Calculated properties

## P2Cl4 [P21/c]
evGW0 from r2SCAN results
smallest direct gap from eigenvalue self-consistent GW0: 4.25 eV

## orthorhombic sodium aluminate [Pna21]
evGW0 from r2SCAN results
smallest direct gap from eigenvalue self-consistent GW0: 7.83 eV

## monoclinic CaTe4Y2 [P2/m]
evGW0 from r2SCAN results
smallest direct gap from eigenvalue self-consistent GW0: 2.05 eV

## monoclinic Al4BaSe7 [Pc]
evGW0 from r2SCAN results
smallest direct gap from eigenvalue self-consistent GW0: 4.38 eV

## orthorhombic As3Cs2 [Fmmm]
evGW0 from r2SCAN results
smallest direct gap from eigenvalue self-consistent GW0: 1.73 eV

## alpha-aluminum oxide [R-3c]
evGW0 from r2SCAN results
smallest direct gap from eigenvalue self-consistent GW0: 9.97 eV
lab value: band gap 9.0 eV (α (corundum), approximate value)

## orthorhombic ClF2OP [Pnma]
evGW0 from r2SCAN results
smallest direct gap from eigenvalue self-consistent GW0: 10.64 eV

## pseudobrookite Ga2O5Ti
evGW0 from r2SCAN results
smallest direct gap from eigenvalue self-consistent GW0: 5.82 eV

## LiNO3 [R-3c]
evGW0 from r2SCAN results
smallest direct gap from eigenvalue self-consistent GW0: 8.41 eV

## hexagonal lithium niobite [P63/mmc]
evGW0 from r2SCAN results
smallest direct gap from eigenvalue self-consistent GW0: 2.54 eV

## hexagonal AsKZn [P63/mmc]
evGW0 from r2SCAN results
smallest direct gap from eigenvalue self-consistent GW0: 1.47 eV

## orthorhombic zirconium pyrophosphate [Pnnm]
evGW0 from r2SCAN results
smallest direct gap from eigenvalue self-consistent GW0: 8.16 eV

## monoclinic aluminium phosphate [P21]
evGW0 from r2SCAN results
smallest direct gap from eigenvalue self-consistent GW0: 9.98 eV

## cubic perovskite lanthanum gallate
evGW0 from r2SCAN results
smallest direct gap from eigenvalue self-consistent GW0: 5.66 eV
lab value: LaGaO3 (orthorhombic perovskite, Pnma): band gap 4.4 eV

## zircon-type ZrSiO4
evGW0 from r2SCAN results
smallest direct gap from eigenvalue self-consistent GW0: 7.95 eV

## monoclinic sulfur hexafluoride
evGW0 from r2SCAN results
smallest direct gap from eigenvalue self-consistent GW0: 13.55 eV